Simulation summary

a-InZnO (In:Zn = 5:1), In atom (with a share of the trapped electrons; neighbours O at 2.20, 2.21, 2.23, 2.25 and 2.25 Å; nearest metal In at 2.78 Å; 2.31 Å from the defect) at interstitial H (charge -1; as a hydroxyl; nearest metals Zn at 2.2 Å, In at 2.3 Å, In at 2.6 Å, In at 2.8 Å and In at 3.4 Å) by DFT-r2SCAN (remark: such values missed their lab check, which had only other elements; a learned potential made the glass; it may ionize in a larger cell; metals trap two of the electrons, and in HSE06 such forms are almost never as stable as charge +1) => ¹¹⁵In NQCC (C_Q) 196 MHz, quadrupolar asymmetry parameter ηQ 0.10
a-InZnO (In:Zn = 2:1), In atom (bonded to 6 O; 3.61 Å from the defect) at two interstitial H from a split H2 (charge 0; as one H on metal and a hydroxyl; the metals nearest to either H are Zn at 1.6 Å, Zn at 2.4 Å, In at 2.5 Å, Zn at 2.6 Å and In at 2.7 Å) by DFT-r2SCAN (remark: such values missed their lab check, which had only other elements; a learned potential made the glass) => ¹¹⁵In NQCC (C_Q) -192 MHz, quadrupolar asymmetry parameter ηQ 0.87